Computed values

| Formula | Symmetry | measured | Method | Result |
|---|---|---|---|---|
| In7As3Te6 | F222, no. 22 | - | HSE06 | calculated least direct gap 0.89 eV; density 5.51 g/cm³; energy above competing phases 7 meV/atom |
| zinc-blende Sn0.5Si0.5 | - | - | HSE06 | calculated least direct gap 1.32 eV; density 4.49 g/cm³ |
| Li2Te | P63/mmc | Li2Te (fluorite, Fm-3m): density = 3.39 g/cm³ (X-ray) | HSE06+D3 | calculated least direct gap 3.31 eV; density 3.78 g/cm³; energy above competing phases 105 meV/atom |
| ZnBeMn2Ga4Mo3O16 | P3m1, no. 156 | - | HSE06 | calculated least direct gap 2.32 eV; calculated band gap with spin-orbit coupling 2.31 eV; density 5.82 g/cm³; energy above competing phases 33 meV/atom |
| Si2TeS3 | C2 | - | HSE06 | calculated least direct gap 3.05 eV; calculated band gap with spin-orbit coupling 2.87 eV |
| ordered Mg0.5Cd0.5Sb2 | P2_1, no. 4 | - | HSE06 | calculated least direct gap 1.50 eV |
| ScGa3O3N2 | P6_3/mmc, no. 194 | - | HSE06 | calculated least direct gap 3.85 eV; density 5.42 g/cm³; energy above competing phases 52 meV/atom |
| ScTi(BO3)2 | P2_1/c, no. 14 | - | HSE06 | calculated least direct gap 3.12 eV; density 3.60 g/cm³; energy above competing phases -10 meV/atom |